First-principles data

With ωB97M-V without VV10//ωB97X-D3(BJ), we obtain for gaseous SnFI2 (name: fluorodiiodotin) a permanent dipole moment of 2.18 D.

With ωB97M-V without VV10//ωB97X-D3(BJ), we obtain for gaseous GaCl(OH) (name: chloro(hydroxo)gallium) a permanent dipole moment of 3.06 D.

With ωB97X-D3(BJ), we obtain for gaseous Ru(NHSi(NH2)3)Cp(CO)2 a total dipole moment of 2.96 D.

With PBE0-D3(BJ), we obtain for gaseous Si(allyl)(OMe)3 a permanent dipole moment of 1.21 D, an ε_HOMO of -7.02 eV, a calculated E_LUMO − E_HOMO of 6.84 eV, an E_ZPE of 523.9 kJ/mol, a S°_298 of 505 J/(mol K) and a strongest IR band position (harmonic) of 1147 cm⁻¹.